First-principles data

r2SCAN gives Sn4Pd15Ta (P4/mmm) a plasma frequency of 1.99 eV, a root-mean-square Fermi velocity of 4.30 ×10⁵ m/s, a ρλ of 55.6 ×10⁻¹⁶ Ω m², a min. plasma freq. of 1.32 eV, a Drude plasma energy (maximum over directions) of 2.25 eV and a product of bulk resistivity and mean free path (ρ_0λ) along the optimal axis of 43.2 ×10⁻¹⁶ Ω m². r2SCAN predicts that Pt2Pd2Fe3 (C2/m) has an electronic DOS at the Fermi energy of 0.61 per eV per atom. r2SCAN predicts that ordered Rb1.5K0.5F3 (C2/m) has a calculated minimum direct band gap of 1.08 eV. r2SCAN+U+rVV10 shifted to the HSE06 gap gives Ce2NiF10·8H2O (P21/c) a refractive index at 589 nm for light polarized along b of 1.67, a principal index of refraction at λ = 589 nm with vibration direction 9° from c of 1.69 and a refractive index at 589 nm nearly normal to the bc plane of 1.76. r2SCAN gives PaMnSr2S6 (P21/c) a spontaneous magnetization of 0.20 T and a P(E_F) of 100 %. r2SCAN+rVV10 gives Lu5CsSe8 (C2/m) a band center ε_4p − E_VBM of occupied Se states of -1.95 eV. r2SCAN gives Ba2Pd6AgB (R-3m) a bulk elastic modulus of 82 GPa. HSE06 predicts that BaSbO2F (Cmcm) has a calculated minimum direct band gap of 4.00 eV, a calculated band gap in the presence of spin-orbit coupling of 3.99 eV and a calculated minimum vertical band gap in the presence of SOC of 3.99 eV. r2SCAN predicts that Sn3Ir2Ca2 (C2/m) has an average Bader volume of Ca of 14.2 Å^3, an average Bader volume of Ir of 27.9 Å^3 and an average Bader volume of Sn of 24.2 Å^3. r2SCAN+SOC gives InPbAgF6 (P42nm) a SOC-induced valence-band spin splitting of 11 meV, a conduction band spin-splitting energy of 9 meV and a linear spin-splitting coefficient of the conduction band of 0.19 eV Å. r2SCAN+rVV10 predicts that Sn2SrCs3Cl9 (P-3m1) has a V/N of 34.5 Å³ per atom. r2SCAN+SOC gives Ba2PN3 (Cmce) a SOC-induced valence-band spin splitting of 0.00 meV, a coefficient α of the SOC-induced valence-band spin splitting of 0.00 eV Å, a conduction band spin-splitting energy of 0.00 meV and a linear spin-splitting coefficient of the conduction band of 0.00 eV Å. r2SCAN+rVV10 gives C2H5NS (P21/c) an energy above hull (E_hull) of 86 meV atom⁻¹, an energy of cohesion of 4.07 eV atom⁻¹ and a density ρ of 1.38 g/cm^3. r2SCAN predicts that Hf3Rh2Au3 (P-62m) has a density of states at the Fermi level with spin-orbit coupling of 0.52 per eV per atom. r2SCAN gives WCu3Se4 (P-43m) a density of states at the Fermi level with spin-orbit coupling of 0.60 per eV per atom. r2SCAN+U predicts that NiMn3Cr2(PO4)6 (P1) has a 45 component of the elastic stiffness tensor in Voigt notation of -3.8 GPa, a 46 component of the elastic stiffness tensor in Voigt notation of 11.7 GPa and a 56 component of the elastic stiffness tensor in Voigt notation of 6.9 GPa. r2SCAN+rVV10 predicts that C12H12BrP (C2/m) has a 44 component of the elastic stiffness tensor in Voigt notation of 1.3 GPa, a 55 component of the elastic stiffness tensor in Voigt notation of 6.1 GPa, a 66 component of the elastic stiffness tensor in Voigt notation of 2.6 GPa, a 15 component of the elastic stiffness tensor in Voigt notation of -2.2 GPa, a 25 component of the elastic stiffness tensor in Voigt notation of -1.1 GPa and a 35 component of the elastic stiffness tensor in Voigt notation of 4.4 GPa. r2SCAN+rVV10 predicts that Np2AcK3Te6 (C2/m) has an electron effective mass of 0.53 m0. r2SCAN predicts that olivine lithium magnesium orthophosphate has a per-atom electron population of the occupied P(3p) states of 1.0, a band center ε_3p − E_VBM of occupied P states of -4.95 eV, a per-atom electron population of the occupied O(2p) states of 5.2 and a band center ε_2p − E_VBM of occupied O states of -2.63 eV. HSE06 gives W2CrLiO8 (C2/c) a largest magnitude of the magnetisation integrated over one Cr-centred atomic sphere of 2.43 Bohr magnetons. r2SCAN predicts that EuPdPb2 (Cmcm) has an average Bader volume of Eu of 22.1 Å^3, an average Bader volume of Pd of 23.0 Å^3 and an average Bader volume of Pb of 29.4 Å^3. r2SCAN predicts that MnCuS4 (P21/c) has an electronic DOS at the Fermi energy of 0.29 per eV per atom. r2SCAN+rVV10 shifted to the HSE06 gap gives InCa11Sb9 (Iba2) a calculated E_onset − E_g of 0.20 eV, a lowest photon energy with direct absorption coefficient α_dir ≥ 10 μm⁻¹ of 1.83 eV, a linear absorption coefficient (direct transitions, 589 nm) of 28 per μm and a theoretical maximum power conversion efficiency of a 0.5 μm thick solar cell from direct absorption of 28.4 %. r2SCAN+rVV10 gives Y3LaRb4Te8 (R-3m) a per-atom electron population of the occupied Rb(4p) states of 6.0, a band center ε_4p − E_VBM of occupied Rb states of -11.06 eV, a per-atom electron population of the occupied La(5d) states of 1.8, a per-atom electron population of the occupied La(4f) states of 0.2, a band center ε_4f − E_VBM of occupied La states of -0.89 eV and a per-atom electron population of the occupied Y(4d) states of 1.8.